DFT results

tetragonal TcAlGe (space group I4mm) was studied in r2SCAN, where its VB1–VB2 splitting equals 0.77 eV.

Within r2SCAN, orthorhombic Sc3BO6 (space group Cmc21) is found to have a VB1–VB2 splitting of 0.10 eV.

Within r2SCAN, monoclinic AgAs3O8 (space group C2/m) is found to have a VB1–VB2 splitting of 0.61 eV.

triclinic CaCu2(P2O7)2 (space group P-1) was studied in r2SCAN, where its VB1–VB2 splitting equals 0.03 eV.

Within r2SCAN, Ca4O(PO4)2 (space group P21) is found to have a VB1–VB2 splitting of 0.00 eV.

Within r2SCAN, LiInSnF6 (space group P-31c) is found to have a VB1–VB2 splitting of 0.41 eV.

monoclinic RbCuCdO2 (space group P2/c) was studied in r2SCAN, where its VB1–VB2 splitting equals 0.00 eV.

hexagonal RbPbSb (space group P63mc) was studied in r2SCAN+rVV10, where its VB1–VB2 splitting equals 0.49 eV.